Calculated properties

## m-HfO2, defect pair of a Ba-on-Hf substitution and the Cu interstitial, charge 0, spin 1/2, about C1 symmetry, nucleus: Cu with 4 O at 1.90 to 1.93 Å and 2 Hf at 2.55 to 2.56 Å, part of the defect and with the most spin
DD-PBE0 on HSE06 geometries results
remark: not checked against measurements
⁶³Cu quadrupole coupling constant CQ: 14.5 MHz